DFT results

La-Er-Al compound LaErAl₄ in P6/mmm / r²SCAN, harmonic / lowest optical phonon at Γ (negative if imaginary) by r2SCAN: 107 cm⁻¹ / highest phonon at Γ without the LO shift by r2SCAN: 355 cm⁻¹ / lowest phonon among the waves that double the cell (negative if imaginary) by r2SCAN: 46 cm⁻¹ / most imaginary phonon (negative, or 0 if there is none) by r2SCAN: 0 cm⁻¹ / top of the phonon spectrum by r2SCAN: 357 cm⁻¹ / mean phonon frequency by r2SCAN: 192 cm⁻¹
Ca-Au-Pb compound CaAuPb in F-43m / r²SCAN, harmonic / lowest optical phonon at Γ (negative if imaginary) by r2SCAN: 83 cm⁻¹ / highest phonon at Γ without the LO shift by r2SCAN: 175 cm⁻¹ / lowest phonon among the waves that double the cell (negative if imaginary) by r2SCAN: 45 cm⁻¹ / most imaginary phonon (negative, or 0 if there is none) by r2SCAN: 0 cm⁻¹ / top of the phonon spectrum by r2SCAN: 177 cm⁻¹ / mean phonon frequency by r2SCAN: 99 cm⁻¹
ThSiTe in I4/mmm / r²SCAN+rVV10, harmonic / lowest optical phonon at Γ (negative if imaginary) by r2SCAN: -199 cm⁻¹ / highest phonon at Γ without the LO shift by r2SCAN: 304 cm⁻¹ / lowest phonon among the waves that double the cell (negative if imaginary) by r2SCAN: -194 cm⁻¹ / most imaginary phonon (negative, or 0 if there is none) by r2SCAN: -199 cm⁻¹ / top of the phonon spectrum by r2SCAN: 304 cm⁻¹
Ba-Pt-Ag compound Ba₂PtAg in Amm2 / r²SCAN, harmonic / lowest optical phonon at Γ (negative if imaginary) by r2SCAN: 52 cm⁻¹ / highest phonon at Γ without the LO shift by r2SCAN: 110 cm⁻¹ / lowest phonon among the waves that double the cell (negative if imaginary) by r2SCAN: 28 cm⁻¹ / most imaginary phonon (negative, or 0 if there is none) by r2SCAN: 0 cm⁻¹ / top of the phonon spectrum by r2SCAN: 113 cm⁻¹ / mean phonon frequency by r2SCAN: 70 cm⁻¹
LaThNi4 in P4/nmm / r²SCAN, harmonic / lowest optical phonon at Γ (negative if imaginary) by r2SCAN: 39 cm⁻¹ / highest phonon at Γ without the LO shift by r2SCAN: 231 cm⁻¹ / lowest phonon among the waves that double the cell (negative if imaginary) by r2SCAN: -49 cm⁻¹ / most imaginary phonon (negative, or 0 if there is none) by r2SCAN: -49 cm⁻¹ / top of the phonon spectrum by r2SCAN: 234 cm⁻¹
sodium erbium chloride Na₃ErCl₆ in Fddd / r²SCAN+rVV10, harmonic / lowest optical phonon at Γ (negative if imaginary) by r2SCAN: 34 cm⁻¹ / highest phonon at Γ without the LO shift by r2SCAN: 267 cm⁻¹ / lowest phonon among the waves that double the cell (negative if imaginary) by r2SCAN: 21 cm⁻¹ / most imaginary phonon (negative, or 0 if there is none) by r2SCAN: 0 cm⁻¹ / top of the phonon spectrum by r2SCAN: 284 cm⁻¹ / mean phonon frequency by r2SCAN: 153 cm⁻¹
thorium phosphide ThP₂ in P2₁/m / r²SCAN+rVV10, harmonic / lowest optical phonon at Γ (negative if imaginary) by r2SCAN: 66 cm⁻¹ / highest phonon at Γ without the LO shift by r2SCAN: 352 cm⁻¹ / lowest phonon among the waves that double the cell (negative if imaginary) by r2SCAN: 44 cm⁻¹ / most imaginary phonon (negative, or 0 if there is none) by r2SCAN: 0 cm⁻¹ / top of the phonon spectrum by r2SCAN: 352 cm⁻¹ / mean phonon frequency by r2SCAN: 192 cm⁻¹